First-principles data

LaYPt4Ni6 [No. 71] by r²SCAN -> mean distance from La to its 18 nearest neighbours 3.194 Å
SnZnO2 [No. 2], (001) face, 22.2 Å slab by HISS -> calculated smallest direct gap 2.883 eV